{"compound": "Na5AuBr3Cl", "space_group": "Cm", "method": "GGA-PBEsol", "hole effective mass (harmonic mean over directions) [m_e]": 1.298, "formation energy referenced to the C2/m phases of Na5AuCl4 and Na5AuBr4 [meV/atom]": 2.128}
{"compound": "MgFeSn2O6", "space_group": "R3", "method": "PBEsol+DMFT", "largest long-lived d-shell local moment in the paramagnetic state [Bohr magnetons]": 3.863, "max. d-shell μ_inst [Bohr magnetons]": 3.882}
{"compound": "VSn3SSe7", "space_group": "Cm", "method": "rVV10", "magnetic moment per atom [μB per atom]": 0.06}
{"compound": "CsRbCaCl4 (1 0 0)", "space_group": "I4mm", "system": "8.0 Å thick", "method": "GGA-PBEsol", "E_vac − E_CBM [eV]": 1.40}
{"compound": "IrCoNi2Al4", "space_group": "R-3m", "system": "Ru_Ir, site fraction 1/4", "method": "r2SCAN+rVV10", "remark": "doubtful: it includes the strain energy of another functional's geometry", "substitutional energy [eV]": 0.25}
{"compound": "B20 PtAl", "space_group": "P213", "system": "Cu substituting for Pt, 1 in 16", "method": "r²SCAN", "substitutional energy [eV]": 1.41}
{"compound": "MoAl5", "space_group": "P6322", "system": "Nb_Al (site 2 of 3), site fraction 1/40", "method": "GGA-PBEsol", "substitutional energy [eV]": 0.72}
{"compound": "In3Ga2As3Sb2 (1 0 0)", "space_group": "Imm2", "system": "4.3 Å thick", "method": "HISS", "ionization potential [eV]": 5.30}